DFT results

Within r²SCAN, Rb2MnCrS4 (space group Fddd) is found to have an antiferromagnetic transition temperature of 19 K, a T<sub>MFA</sub> of 231 K, a Curie–Weiss temperature of -54 K and an energy width of the spin-wave spectrum of 60 meV.

Within r²SCAN+rVV10, PdPt<sub>3</sub>In<sub>2</sub>Te<sub>6</sub> (space group P-3m1) is found to have a platinum electric field gradient (V<sub>zz</sub>) of 19.2 ×10²¹ V/m² and an asymmetry parameter η of the Pt EFG tensor of 0.15.

Cu<sub>Nb</sub> in CuNb<sub>13</sub>O<sub>33</sub> (space group C2/m) (4i, frac. coords. 0.14 0 0.97, growth conditions minimizing the defect's E<sub>form</sub>) was studied in r²SCAN with HSE06 band edges (remark: further charges may be stable; By its imaginary polar vibration the perfect crystal would distort at 0 K, and these numbers are for the undistorted form), where its defect formation energy of the -2 charge state for E<sub>F</sub> at the valence band edge equals 4.74 eV, its defect formation energy of the -3 charge state for E<sub>F</sub> at the valence band edge equals 4.91 eV and its defect formation energy of the -4 charge state for E<sub>F</sub> at the valence band edge equals 6.84 eV.

NbV<sub>2</sub>Ir<sub>3</sub> (space group P4/mmm) was studied in r²SCAN + SOC, where its anisotropy constant K equals 1.41 MJ/m³, its magnetic anisotropy energy (MAE) equals 0.38 meV per magnetic atom, its μ₀H_a equals 16 T, its κ (magnetic hardness) equals 5.91 and its theoretical limit of the magnetic energy product (BH)_max equals 10 kJ/m³.